Computed values

Within HSE06, a neutral platinum monovacancy ($\mathrm{V_{Pt}}$) (next to 10 Fe and 2 Mn) in Fe8 Mn1 Pt3 (space group Cmmm, orthorhombic) (24-atom cell) (remark: not the ground state) is found to have a density of electronic states g(E) within roughly 0.4 eV on either side of the Fermi level of 0.330 states/eV per atom, a spin polarization around the Fermi energy of -45.37 %, a total spin magnetic moment of the cell of 59.55 Bohr magnetons and a maximum atom-resolved spin moment of 4.032 Bohr magnetons.

A gold-for-silicon substitution ($\mathrm{Au_{Si}}$) in Ni1 Si1 (space group Pmmn, orthorhombic) (1 in 16) was studied in HISS, where its density of electronic states g(E) within roughly 0.4 eV on either side of the Fermi level equals 0.135 states/eV per atom.

A carbon-for-germanium substitution ($\mathrm{C_{Ge}}$) in Cu2 Ge1 Te3 (space group Cm, monoclinic) (1 in 5) was studied in HSE12s, where its density of electronic states g(E) within roughly 0.4 eV on either side of the Fermi level equals 0.156 states/eV per atom.

Within HISS, neutral tungsten on the titanium site ($\mathrm{W_{Ti}}$) in B2 Ti1 W1 (space group Amm2, orthorhombic) (28-atom cell) is found to have a density of electronic states g(E) within roughly 0.4 eV on either side of the Fermi level of 0.207 states/eV per atom.

A neutral carbon interstitial defect ($\mathrm{C_{i}}$) in Co3 Rh1 (space group P6$_{3}$/mmc, hexagonal) (24-atom cell) was studied in vdW-DF, where its density of electronic states g(E) within roughly 0.4 eV on either side of the Fermi level equals 1.133 states/eV per atom, its spin polarization around the Fermi energy equals -25.88 % and its maximum atom-resolved spin moment equals 1.684 Bohr magnetons.

B1 Mn1 (space group I4$_{1}$/amd, tetragonal) was studied in PBEsol, where its density of electronic states g(E) within roughly 0.4 eV on either side of the Fermi level equals 0.751 states/eV per atom, its spin polarization around the Fermi energy equals 26.63 % and its maximum atom-resolved spin moment equals 1.478 Bohr magnetons.

Al3 Ni6 Tl1 Y2 (space group C2/m, monoclinic) was studied in TM, where its density of electronic states g(E) within roughly 0.4 eV on either side of the Fermi level equals 0.765 states/eV per atom.

Ba3 In7 Mg2 (space group C2/m, monoclinic) was studied in PBEsol, where its density of electronic states g(E) within roughly 0.4 eV on either side of the Fermi level equals 0.463 states/eV per atom.

Au1 Cu5 Ga6 Mn6 (space group P$\bar{6}$2m, hexagonal) (far pair) was studied in LDA, where its density of electronic states g(E) within roughly 0.4 eV on either side of the Fermi level equals 0.624 states/eV per atom, its spin polarization around the Fermi energy equals -32.20 %, its total spin magnetic moment of the cell equals 33.14 Bohr magnetons and its maximum atom-resolved spin moment equals 2.707 Bohr magnetons.

A neutral W-on-Ta antisite (site 1 of 2) in V2WTa2C5 (space group R3m) (40-atom cell) was studied in PBEsol (remark: doubtful: the cells may differ in a second way, such as a distortion that only some of them made, so their differences needn't come from the stated change), where its density of electronic states g(E) within roughly 0.4 eV on either side of the Fermi level equals 0.458 states/eV per atom.

A thallium-for-indium substitution ($\mathrm{Tl_{In}}$) (11-fold site) in In3 Pt2 (space group P$\bar{3}$m1, trigonal) (1 in 18) was studied in r2SCAN+SOC, where its density of electronic states g(E) within roughly 0.4 eV on either side of the Fermi level equals 0.239 states/eV per atom.

Lu substituting for Dy in DyCu4In (space group F-43m) (1 in 4) was studied in PBEsol, where its density of electronic states g(E) within roughly 0.4 eV on either side of the Fermi level equals 0.925 states/eV per atom, its spin polarization around the Fermi energy equals -74.62 %, its total spin magnetic moment of the cell equals 14.75 Bohr magnetons and its maximum atom-resolved spin moment equals 4.743 Bohr magnetons.

Within PBEsol, Al3 Co1 Sc2 (space group P6$_{3}$/mmc, hexagonal) is found to have a density of electronic states g(E) within roughly 0.4 eV on either side of the Fermi level of 0.754 states/eV per atom, a Hill-averaged shear modulus G$_{H}$ of 81.27 GPa, a Young's modulus (Voigt–Reuss–Hill average) of 196.0 GPa, a second-order elastic constant C$_{11}$ of 206.3 GPa, a second-order elastic constant C$_{12}$ of 59.94 GPa and a second-order elastic constant C$_{13}$ of 59.28 GPa.

Within HSE06, neutral calcium on the zirconium site ($\mathrm{Ca_{Zr}}$) in As4 Ca1 Y2 Zr1 (space group P2/m, monoclinic) (32-atom cell) is found to have a density of electronic states g(E) within roughly 0.4 eV on either side of the Fermi level of 0.211 states/eV per atom.

Within PBEsol, a neutral potassium interstitial ($\mathrm{K_{i}}$) in Au2 K1 Te2 Tl1 (space group P$\bar{3}$m1, trigonal) (24-atom cell) is found to have a density of electronic states g(E) within roughly 0.4 eV on either side of the Fermi level of 0.192 states/eV per atom.

Pt substituting for Mn in MnAl6 (space group Cmcm) (1 in 6) was studied in LDA, where its density of electronic states g(E) within roughly 0.4 eV on either side of the Fermi level equals 0.315 states/eV per atom.

As2 Nb3 P4 Ta3 (space group Imm2, orthorhombic) was studied in HSE06, where its density of electronic states g(E) within roughly 0.4 eV on either side of the Fermi level equals 0.132 states/eV per atom.

Within SOGGA, K substituting for Ti in Ti2Rh (space group I4/mmm) (1 in 18) is found to have a density of electronic states g(E) within roughly 0.4 eV on either side of the Fermi level of 0.782 states/eV per atom.

Neutral germanium on the manganese site ($\mathrm{Ge_{Mn}}$) in Ge7 Mn2 Y3 (space group P2/m, monoclinic) (24-atom cell) was studied in PBEsol, where its density of electronic states g(E) within roughly 0.4 eV on either side of the Fermi level equals 0.576 states/eV per atom.

Within PBEsol, a neutral palladium monovacancy ($\mathrm{V_{Pd}}$) in Cu6 Pd1 Pt1 (space group P4/mmm, tetragonal) (32-atom cell) is found to have a density of electronic states g(E) within roughly 0.4 eV on either side of the Fermi level of 0.409 states/eV per atom.

Within LDA, Nb substituting for Zr (site 2 of 2) in HfZr4N5 (space group I4/mmm) (25% Nb) (remark: doubtful: the average over energy may be far from the value at the Fermi level itself, and can even change the other way) is found to have a density of electronic states g(E) within roughly 0.4 eV on either side of the Fermi level of 0.330 states/eV per atom.

PtAg2Hg2Cu3 (space group Pmmm) was studied in HSE06, where its density of electronic states g(E) within roughly 0.4 eV on either side of the Fermi level equals 0.245 states/eV per atom.

Neutral tantalum on the aluminum site ($\mathrm{Ta_{Al}}$) in Al1 Cu2 Ta1 (space group P4mm, tetragonal) (32-atom cell) was studied in r2SCAN, where its density of electronic states g(E) within roughly 0.4 eV on either side of the Fermi level equals 0.386 states/eV per atom.

Rh2ZnIn5 (space group P42/m) was studied in HSE06, where its density of electronic states g(E) within roughly 0.4 eV on either side of the Fermi level equals 0.270 states/eV per atom.